Simulation summary

According to DFT (r2SCAN), the Ba-Pt-In compound BaPtIn₃ (I4mm) has an atomic volume of 27 Å³/atom.
At the MACE-MPA-0 (machine-learned potential) level, the W-Ir-Ni compound W₂IrNi (Pmm2) shows an atomic volume of 14 Å³/atom.
According to DFT (r2SCAN), Ca₂LiNTe (P4/mmm) has an atomic volume of 20 Å³/atom.
According to DFT (PBEsol), Zn₅HgS₄Te₂ (Cm) has an atomic volume of 23 Å³/atom.
At the MS-PBEl level, the Ta-Pt-Sn compound Ta₆PtSn (Pm3̄) shows an atomic volume of 18 Å³/atom.
At the DFT (r2SCAN) level, La5SbP4 (Immm) shows an atomic volume of 29 Å³/atom.
At the DFT (r2SCAN) level, Ga3Al3P2Sb4 (P3m1) shows an atomic volume of 26 Å³/atom.
At the DFT (r2SCAN) level, LuLaO2 (R-3m) shows an atomic volume of 15 Å³/atom.
According to hybrid DFT (HSE06), Al₅Sb₃As₂ (Cm) has an atomic volume of 27 Å³/atom.
According to PET-OMat-S (machine-learned potential), MgPb₂Zn₂S₅ (magnesium lead zinc sulfide) (R3m) has an atomic volume of 21 Å³/atom.
According to HSE06+D3, YFI₂ (P6₃/mmc) (+3% biaxial strain parallel to (112̄0)) has an atomic volume of 30 Å³/atom.
At the hybrid DFT (HSE06) level, Fe₂MnMo₃W₃Nb₃ (Imm2) (remark: doubtful) shows an atomic volume of 16 Å³/atom.
According to MS1, Ca5Mg (P-6m2) has an atomic volume of 41 Å³/atom.
At the hybrid DFT (HSE06) level, FeGe₃Se₂Te₂ (Cm) (remark: not the ground state; doubtful: it relaxed to a cell whose proportions differ from the given one's by over 8%) shows an atomic volume of 25 Å³/atom.
According to PET-OMAD-S (machine-learned potential), cubic SnCa₂ (Fm3̄m) has an atomic volume of 35 Å³/atom.
According to GFN1-xTB (tight binding), Mo3SSe4Te (Cm) (remark: doubtful: it relaxed to a cell whose proportions differ from the given one's by over 8%) has an atomic volume of 20 Å³/atom.